{"formula": "P42/nmc ZrO2 containing 6.25 cation% Al, compensating O vacancies on 1.56% and further uncompensated O vacancies on 3.12% of the O sites", "case": "fully relaxed Zr30Al2O61 supercell, one special quasi-random structure", "xc": "PBEsol", "remark": "not checked against measurements", "calculated band-gap energy (counting any defect levels) [eV]": 1.09}
{"formula": "transition state in the aqueous cleavage of the Al-O bond of Al(OH)F(H2O)-OAl(OH)2(H2O) (a cluster model of Al2O3) by water", "case": "3 further explicit waters, in pure water, hydrolysis; at this point: Al-O breaks and H transfer", "xc": "ωB97M-V/SMD//B3LYP-D4", "Wiberg bond order between the central Al and the leaving O": 0.12, "IAO charge on the central Al atom [e]": 1.57, "IAO charge q(O) of the leaving atom [e]": -0.93}
{"formula": "ZrN (zirconium(III) nitride)", "sg": "Fm-3m", "case": "zinc diffusion via vacancies, substitutional on the N site, paired with V_N", "xc": "PBEsol on r2SCAN geometries", "remark": "the same calculation in r2SCAN missed its lab check", "activation energy of diffusion at a fixed vacancy concentration [eV]": 2.91}
{"formula": "amorphous InGaZnO4 (cooled at 270 K/ps)", "case": "In atom (neighbours O at 2.10, 2.11, 2.13, 2.15, 2.26 and 2.56 Å; nearest metal In at 3.08 Å), defect-free, quenched sample 1", "xc": "r2SCAN ΔSCF", "remark": "not checked against measurements; a learned potential made the glass", "EB(In 3d) − ⟨EB(In 3d, defect-free film)⟩ [eV]": -0.25}
{"formula": "O vacancy holding two H in amorphous In-Ga-Zn oxide (In:Ga:Zn = 4:1:1)", "xc": "DD-PBE0", "remark": "a learned potential made the glass; not checked against measurements; in r2SCAN it would probably ionise first at some sites", "std. dev. of the lowest single-hop energy barrier over sites, H migration among metal sites, charge state 0 [eV]": 0.29}
{"formula": "4H-SiC", "sg": "P63mc", "case": "B on Si's site next to a vacancy of Si, in the lowest form on its migration path", "xc": "HSE06", "remark": "a rival form or path lies close; the pair may not be bound; not checked against measurements", "Ω_rel for q = -2 with EF at the valence-band maximum [Å³]": -3.4, "V_rel (q = -2, EF = CBM) [Å³]": -4.2}
{"formula": "F/Mo(110) with 14.3 F atoms nm⁻² adsorbed on the originally clean surface", "case": "removal of one surface atom as Mo(g), cell area 0.84 nm²", "xc": "rev-vdW-DF2//r2SCAN+rVV10", "remark": "not checked against measurements; an upper bound", "minimum removal energy over the sites sampled, any ligands coming from the surface [eV]": 7.32}
{"formula": "SiI(CH3)3* → Si(CH3)3* + I* on Cu(111)", "xc": "optB88-vdW//rev-vdW-DF2", "remark": "not checked against measurements", "ΔE of reaction with adsorbates at infinite separation [eV]": -0.58}
{"formula": "adsorbed O atom on Si-precovered Ru(0001), Si precoverage 15.7 × 10¹⁴ cm⁻²", "case": "A = 1.02 nm²", "xc": "rev-vdW-DF2", "remark": "the layer is metastable", "total net Bader charge summed over the adsorbate atoms [e]": -1.59, "work function change upon adsorption, ΔΦ [eV]": -0.03, "top harmonic vibrational frequency of the adsorbed species [1/cm]": 588}
{"formula": "amorphous oxide with a metal composition of In:Ga:Zn = 1:3:2", "case": "Ga atom (bonded to 5 O at 1.82 to 2.26 Å), no defects, quench #3", "xc": "r2SCAN with semicore states", "remark": "such values missed their lab check; a learned potential made the glass", "⁷¹Ga quadrupole coupling constant (C_Q) [MHz]": 31.1}
{"formula": "the reaction TiCpCl3* + AlCl2* → TiCpCl2* + AlCl3* on Al-terminated γ-TiAl(110)", "xc": "rev-vdW-DF2", "remark": "this method puts whole depositions too far uphill", "ΔE of reaction with adsorbates at infinite separation [eV]": -1.02}
{"formula": "clean AlN(10-10)", "case": "reacted acetic acid (split into C2H3O2 (on Al) and H (on N)), at a coverage of 1.08/nm²", "xc": "r2SCAN on r2SCAN+rVV10 geometries", "remark": "other products may be lower", "ΔE_vac (adsorbate-covered minus adsorbate-free surface) [eV]": -0.74}
{"formula": "gaseous BBr2(SH)", "case": "name: dibromo(sulfanyl)borane", "xc": "ωB97X-D3(BJ)", "ZPE [eV]": 0.431, "lowest normal-mode frequency (harmonic) [1/cm]": 162, "maximum harmonic wavenumber ν̃_max [1/cm]": 2756}
{"formula": "NbAs (niobium monoarsenide)", "sg": "I4_1md", "case": "freestanding 0.59-nm-thick (001)-oriented thin film, asymmetric slab of 4 atomic layers, ordered H adlayer (8.3 atoms/nm²) on the Nb-terminated top surface, 300 K, transport along the higher-conductivity in-plane <100> direction", "xc": "PBEsol + non-self-consistent spin-orbit coupling on rescaled r2SCAN geometries", "remark": "not checked against measurements; functionals differ widely on its moments", "ballistic Landauer conductance per width [G₀/nm]": 4.88, "ballistic conductance per unit area [×10¹⁵ S/m²]": 0.647, "ratio of ballistic conductance per cross-sectional area to that of the bulk": 14.0, "conductivity normalised by its bulk value at the same constant τ": 9.03}
{"formula": "Be_In point defect in suspended monolayer InSe", "xc": "r2SCAN+rVV10", "remark": "such values missed their lab check", "(+/0) level relative to the valence band maximum [eV]": 0.70, "(+/0) level's depth below the conduction band minimum [eV]": 1.37, "Fermi-level position of the +1/0 charge-state transition, with the vacuum level as zero [eV]": -5.57, "(0/-) level relative to the valence band maximum [eV]": 1.03, "(0/-) level's depth below the conduction band minimum [eV]": 1.04, "Fermi-level position of the 0/-1 charge-state transition, with the vacuum level as zero [eV]": -5.24}
{"formula": "EtOH adsorbed on hydroxylated monoclinic HfO2(-111), with 2.3 terminal OH and 2.3 bridging OH per nm²", "case": "molecular adsorption, coverage 0.76 nm⁻²", "xc": "RPA@PBEsol//r2SCAN+rVV10", "remark": "not checked against measurements", "adsorption energy, defined as E(adsorbate/surface) − E(surface) − E(free adsorbate) [eV]": -1.34}
{"formula": "N-doped amorphous In-Zn-O (one N_O, In:Zn = 1:1)", "case": "O site originally coordinated by Zn (1.93 Å) and three In (2.11, 2.13 and 2.62 Å)", "xc": "r²SCAN", "remark": "a learned potential made the glass; not checked against measurements, and a related check on crystals missed; one site in one model", "energy of reaction of ½N2 with the oxygen vacancy of charge 0 to give a filled site of charge -1 (Fermi level at the bottom of the conduction band, negative if energetically favourable) [eV]": 0.93, "energy of reaction of ½N2 with the oxygen vacancy of charge +2 to give a filled site of charge -1 (Fermi level at the bottom of the conduction band, negative if energetically favourable) [eV]": 1.25}
{"formula": "reaction Co(tmeda)Cl* + Al(CH3)3Cl* → Co(tmeda)(CH3)Cl* + Al(CH3)2Cl* on Al/Co-terminated CoAl(110)", "case": "tmeda: tetramethylethylenediamine", "xc": "harmonic transition-state theory on RPBE//rev-vdW-DF2", "remark": "a lower minimum lies just before the saddle; only an estimate, as no saddle converged", "log10 of the forward rate constant in s⁻¹ at 200 °C, per site at unit coverages": -2.1, "log10 of the forward rate constant in s⁻¹ at 300 °C, per site at unit coverages": 0.2, "log10 of the forward rate constant in s⁻¹ at 400 °C, per site at unit coverages": 1.7}
{"formula": "polar o-Hf0.5Zr0.5O2 co-doped on the cation sublattice with Al (3.12%) and Ta (3.12%)", "case": "fully relaxed Hf15Zr15AlTaO64 supercell, one special quasi-random structure", "xc": "r2SCAN+rVV10", "theoretical density [g/cm3]": 8.229, "effective polar vibrational mode frequency [1/cm]": 307}
{"formula": "diamond (carbon)", "case": "lithium on a lattice site, chemical potentials referenced to the elemental phases", "xc": "rev-vdW-DF2 with HSE06 band edges", "remark": "not checked against measurements", "formation energy ΔEf with the Fermi level at the center of the bandgap [eV]": 7.88, "thermodynamically stable charge state at EF = E_VBM + Eg/2 [e]": -1}
{"formula": "AlN (wurtzite), Mg content 16.7% and Ti content 16.7% of cation sites", "case": "(0001) layer biaxially strained by -1%, one quasi-random Al32Mg8Ti8N48 structure, one polar domain", "xc": "PBEsol", "remark": "the same calculation in r2SCAN+rVV10 missed its lab check", "d33,f along the film normal [pm/V]": 6.31}
{"formula": "the Σ57 (445)[1-10] symmetric tilt grain boundary in CsCl-type RhAl", "xc": "r²SCAN", "remark": "a lower structure may exist", "largest cavity radius, center to nearest nucleus [Å]": 2.08}
{"formula": "tetragonal (P42/nmc) Hf0.5Zr0.5O2 with Ge on 18.8% of the cation sites", "case": "stress-free, one quasi-random Hf13Zr13Ge6O64 cell", "xc": "r2SCAN+rVV10", "remark": "this method missed its lab check; the tetragonal cell is distorted, and is tetragonal only on average", "mean static dielectric constant at fixed strain": 28.4, "smallest principal component of the clamped static dielectric tensor": 17.2, "middle eigenvalue of the static dielectric tensor at fixed strain": 30.1, "highest principal static relative permittivity at constant strain": 38.1}
{"formula": "cluster of 5 Ti atoms on the bare TaC(100) surface", "case": "unreacted adsorbed state", "xc": "r2SCAN+rVV10", "remark": "this method missed its lab check", "energy of the heaped or upright form less the flat-lying form [eV]": 0.49}
{"formula": "Si(100)-(2×1):F with one F on each dimer atom", "case": "etch step (*Si)2(*SiF)Si• + C2F6(g) → (*Si)2(*SiF)SiF + CF3(CF2)(g) (the dangling bond taking F from C2F6), cell area 1.18 nm²", "xc": "r2SCAN+rVV10", "interatomic Si-F distance in the activated complex (bond made by the reaction) [Å]": 1.96, "interatomic F-C distance in the activated complex (bond cleaved by the reaction) [Å]": 1.68, "lower bound on the barrier's imaginary frequency along the reaction coordinate at the transition state [1/cm]": 676}
{"formula": "two-atom system of uncharged P and Se in free space", "case": "lowest electronic state found, relative to the separated-atom limit", "xc": "scalar-relativistic PBE0", "remark": "not checked against measurements", "interatomic potential energy U(r) at r = 0.2 Å [eV]": 9611.2, "interatomic potential energy U(r) at r = 0.25 Å [eV]": 5968.8, "interatomic potential energy U(r) at r = 0.3 Å [eV]": 3865.9, "interatomic potential energy U(r) at r = 0.35 Å [eV]": 2624.0, "interatomic potential energy U(r) at r = 0.4 Å [eV]": 1862.0, "interatomic potential energy U(r) at r = 0.45 Å [eV]": 1372.2}
{"formula": "an O vacancy with added 2 H near the interface of amorphous HfO2 on amorphous In2O3", "case": "5.4 Å into the amorphous HfO2 from interface 1", "xc": "TASK", "remark": "one site in one model; the passivant doesn't stay bonded at the defect; a nearby site is lower; a lower state of another sort isn't counted; the same calculation in HSE06 missed its lab check", "+4/+2 trap level above the valence band edge of amorphous In2O3 [eV]": 1.76}
{"formula": "diamond-cubic Ge", "sg": "Fd-3m", "case": "Mn on Ge's site, in its lowest form at each charge", "xc": "HSE06", "lowest eigenvalue of the elastic dipole tensor in charge state 0 (positive for lattice expansion) [eV]": -0.3, "second-largest principal component of the elastic dipole tensor for charge state 0 (positive if the defect expands the lattice) [eV]": 0.5, "largest eigenvalue of the defect force-dipole tensor at charge 0 (positive when the defect expands the lattice) [eV]": 7.4}
{"formula": "w-AlN:Sc with Sc at 33.3% of cation sites", "case": "(0001) film under +3% biaxial strain, one quasirandom Al32Sc16N48 supercell, lowest of the unconstrained polarization-reversal paths found, 48 f.u. reversed", "xc": "HSE06 on r2SCAN+rVV10 geometries", "remark": "not checked against measurements", "switching barrier Eb [meV per formula unit]": 38.5}
{"formula": "an extra Al atom in amorphous SiO2 of low density", "case": "charge 0, mean over cells", "xc": "HSE06 on r2SCAN geometries", "remark": "not checked against measurements; the glass is a bond-switching model", "migration barrier over 10 Å from the lowest-energy site [eV]": 2.31}
{"formula": "bare NiSi(010), in the setting Pnma, whose b is the shortest axis", "case": "surface Si atom (bonded to 4 Ni and Si, and to N of the adsorbate; 0.1 Å above the adsorbate-free surface's top heavy atom) beside intact adsorbed SiH(NMe2)3, coverage 0.89 per nm²", "xc": "PBEsol ΔSCF on r2SCAN+rVV10 geometries", "remark": "its lab check passed, but had no case like this; the thin slab distorts; the surface is metastable, as it has a lower form; at best metastable, as a reacted form is lower", "Si 2p3/2 core-level binding energy (CLBE, Fermi-level reference, aligned to one measured peak) [eV]": 100.21, "ΔBE(Si 2p3/2) vs. the substrate peak [eV]": 0.44}
{"formula": "bare anatase TiO2(101)", "case": "ordered monolayer of the amine C6H7N (R-NH2 → RNH2*, R = phenyl), 3.45 molecules per nm², 2 per cell", "xc": "rev-vdW-DF2", "remark": "not checked against measurements", "ΔE_rxn per molecule (vs uncoated surface + gas, negative if favourable) [eV]": -1.35, "reaction energy per unit area relative to the uncoated surface and gas-phase molecules (negative = favorable) [eV/nm²]": -4.6}